Q: What does DFT-r2SCAN give for Sb_S (5-fold site) in tetragonal NpS2 (P4/nmm) (doped with 12.5% antimony)?
A: The density of states within about 0.4 eV of the Fermi level is 0.672 states/eV per atom, the spin polarisation near the Fermi level is 44.14 %, the net spin moment of the cell is 12.26 μB and the largest spin moment on one atom is 3.293 μB.

Q: What does r²SCAN-L give for Ag_In (site 1 of 2) in tetragonal Ti2In5 (P4/mbm) (1 out of 20)?
A: The density of states within about 0.4 eV of the Fermi level is 0.724 states/eV per atom.

Task: estimate the AM05 result for neutral V_Sb in cubic BaFe4Sb12 (Im-3) (periodic cell with 34 atoms).
Answer: density of states within about 0.4 eV of the Fermi level 0.804 states/eV per atom, spin polarisation near the Fermi level -23.62 %, net spin moment of the cell 3.732 μB and largest spin moment on one atom 1.799 μB

Q: What does r²SCAN+SOC give for Bi_Sn in tetragonal Pt9ZnSn2 (P4/mmm) (1 out of 8)?
A: The density of states within about 0.4 eV of the Fermi level is 0.473 states/eV per atom.

Task: estimate the r²SCAN+SOC result for Bi_Ge in monoclinic ordered Ge0.5Si2Sn0.5C2 (Cm) (1 out of 5).
Answer: density of states within about 0.4 eV of the Fermi level 0.123 states/eV per atom

Q: What does DFT-HSE06 give for Zr_W (15-fold site) in monoclinic pentatungsten trisilicide (C2/c) (1 out of 20)?
A: The density of states within about 0.4 eV of the Fermi level is 0.377 states/eV per atom.

Q: What does DFT-PBEsol give for trigonal Zr3Nb2MoN6 (P3m1)?
A: The density of states within about 0.4 eV of the Fermi level is 0.399 states/eV per atom.

Task: estimate the EV93 result for tetragonal Ti4WGe3 (I4/mcm).
Answer: density of states within about 0.4 eV of the Fermi level 0.739 states/eV per atom